Simulation summary

Zn2(terephthalate)(terephthalate)(dabco)
functional: PBE-D4
binding of CF4: 19.9 kJ/mol
binding of CHF3: 30.3 kJ/mol
largest sphere that fits: 9.30 Å
largest sphere that passes: 7.6 Å